First-principles data

a-SiO2 terminated by OH at an areal density of 4.1 nm⁻², band of the twist of CH2 bonded to C and N (mixed with the wag of CH2 bonded to C and N; the higher in wavenumber of 2 such; one mode per cell) at the reacting site before the step O-H* + (O)2Hf(NEtMe)2* → (O)3Hf(NEtMe)* + HNEtMe (earlier: Hf(NEtMe)4 binds at O-H and loses NEtMe as HNEtMe, then the grafted group loses NEtMe as HNEtMe to another O-H), computational cell 1.5 nm² in area
functional: GGA-PBEsol
remark: not checked against measurements; one small patch, and a learned potential made the glass; rough, from few k-points
infrared intensity (per cell, summed over both in-plane directions): 6.5 km/mol

β-phase Si3N4 (0001) surface with areal densities of 6.0 NH2/nm² and 6.0 NH/nm², band of the rock of CH3 bonded to O (4 modes per cell) at the reacting site after the step N-H* + SiPh(OMe)3 → N-SiPh(OMe)2* + MeOH, computational cell 1.5 nm² in area
functional: r²SCAN+rVV10
remark: not checked against measurements; the product may have lower forms
infrared intensity (per cell, field normal to the surface): 8.2 km/mol